DFT results

| compound | case | functional | remark | overall reaction energy per atom removed [eV] |
|---|---|---|---|---|
| fluorine-terminated m-ZrO2(-111) with a F surface density of 18.0 nm⁻² | reaction Zr* + 4 F* + 4 CH3SH(g) → Zr vacancy + Zr(SCH3)4(g) + 4 HF(g) at a top Zr atom (originally bonded to 6 F; already out on the surface, 6.4 Å from its lattice site), with surface reconstruction, 1.33 nm² surface cell | RPBE//r2SCAN+rVV10 | r2SCAN+rVV10 missed its lab check on which materials etch; the surface has many rebuilt forms, and lower ones may exist; the surface is metastable, as it has a lower form | 4.91 |